First-principles data

According to r²SCAN+rVV10//rev-vdW-DF2, the reaction Mo((CH3)3CN)2Cl2(g) + 1/3 O3(g) → Mo(s) + 2 CH3C(CH3)NH(g) + 1/2 C2H4(g) + CO(g) + 2 HCl(g) (remark: this method missed its lab check, putting depositions too far uphill) has a ΔE_elec of reaction of 2.12 eV, a thermodynamic driving force as ΔG of reaction at 200 °C, each gas at 1 bar of -1.37 eV, a thermodynamic driving force as ΔG of reaction at 300 °C, each gas at 1 bar of -2.02 eV and a thermodynamic driving force as ΔG of reaction at 400 °C, each gas at 1 bar of -2.66 eV.